According to GGA-PBEsol, the SrMg2Ag2Sn2(10-10) surface (R-3m, #166) (5.4 Å thick film) has a work function of 3.3 eV.
At the AM05 level, the PtAuSn4(101) surface (P4/mmm, #123) (7.6 Å thick film) shows a work function of 3.9 eV.
At the HSEsol level, the (11-20) surface of TiCuAl (P-6m2) (6.3 Å film) shows a work function of 4.5 eV.
According to r²SCAN, a slab model of the (100) surface of Pd7Ni5 (t ≈ 11 Å, outermost Ni atoms replaced with Co) has a work function of 4.8 eV.
At the r²SCAN level, the LaSnSe(100) surface (P4/nmm, #129) (4.2 Å thick film) shows a work function of 4.8 eV.
According to BEEF-vdW, the Sc2GeSe(10-10) surface (R-3m, #166) (6.6 Å thick film) has a work function of 4.0 eV.
At the r²SCAN level, a neutral S-on-Sb antisite (site 3 of 4) in a sheet of Sb4STe5 (20-atom cell) (remark: doubtful) shows a work function of 5.1 eV.
At the r²SCAN level, the Sc5CoNi4(110) surface (P4/mmm, #123) (4.4 Å thick film) shows a work function of 3.3 eV.
At the r²SCAN level, the Co2PtNi8(100) surface (C2/m, #12) (18.4 Å thick film) shows a work function of 4.5 eV.
At the r²SCAN level, the Zr4NiBi2(101) surface (I4/mcm, #140) (11.5 Å thick film) shows a work function of 3.5 eV.
According to HISS+SOC, the PtB(11-20) surface (P-3m1, #164) (7.7 Å thick film) has a work function of 5.3 eV.
At the r²SCAN level, the Ba4SbS2(010) surface (Cmcm, #63) (14.6 Å thick film) shows a work function of 2.2 eV.
At the r²SCAN level, the (110) surface of MnFe4PtNi4 (P4mm) (7.2 Å film) shows a work function of 4.6 eV.
According to r2SCAN+D3(BJ)-ATM, the Ti4NbGa3(100) surface (I4/mcm, #140) (10.1 Å thick film) has a work function of 4.1 eV.
According to LDA, the HfNi2As2(11-20) surface (P-3m1, #164) (7.9 Å thick film) has a work function of 4.8 eV.
According to r²SCAN, the Ta6Nb5(001) surface (C2/m, #12) (12.4 Å thick film) has a work function of 3.9 eV.